At the r2SCAN+rVV10 level, Ba2ThSb2O (space group Immm) shows a cell volume per atom of 33.5 Å³/atom.
According to r2SCAN+rVV10, NbInB (space group #63) has a magnetic moment of 0.00 μB per atom.